Formula, Space group, Functional, Remark, Net magnetic moment [μB/atom]
tetragonal BaAg2As2, I4/mmm, DFT-r2SCAN, -, 0.00
trigonal PdBrCl, P3m1, rev-vdW-DF2, -, 0.00
trigonal Ba2Pt, P-3m1, DFT-PBEsol, -, 0.00
orthorhombic diantimony trisulfide, -, r2SCAN+rVV10, -, 0.00
rhombohedral Sr2AsI, R-3m, r2SCAN+rVV10, -, 0.00
orthorhombic Ag3TeI, Pmm2, r2SCAN+rVV10, -, 0.00
tetragonal LiGa2, P4/nmm, DFT-r2SCAN, -, 0.00
monoclinic chromium diphosphide (CrP2), C2/m, DFT-r2SCAN, -, 0.00
orthorhombic antimonous chloride (SbCl3), Pnma, r2SCAN+D3, -, 0.00
K2TiS3, Cmcm, DFT-r2SCAN, -, 0.00
tetragonal lithium gallium disulfide (LiGaS2), I-42d, DFT-r2SCAN, -, 0.00
trigonal NaBaAu2Sb2, P-3m1, r2SCAN+rVV10, -, 0.00
tetragonal Hf3ZrHg5, I4mm, r2SCAN+rVV10, the magnetic order is undecided, 0.18
cubic NbTcTe, F-43m, DFT-r2SCAN, -, 0.00
LiCdBO3, P-6, DFT-HSE06, -, 0.00
monoclinic NbTeCl3, C2, r2SCAN+rVV10, -, 0.00
tetragonal Ru2NbGa, I4/mmm, DFT-r2SCAN, -, 0.00
monoclinic Na2Nb4O11, Cm, DFT-r2SCAN, -, 0.00
half-Heusler ScNiBi, F-43m, r2SCAN+rVV10, -, 0.00
monoclinic BaCO3, P21/m, DFT-r2SCAN, -, 0.00
orthorhombic CdAsP, I212121, DFT-r2SCAN, -, 0.00
hexagonal UFe3B2, P6/mmm, DFT-r2SCAN, -, 0.20
HgZn3, P-6m2, DFT-r2SCAN, -, 0.00
LaPdSb, F-43m, DFT-r2SCAN, -, 0.00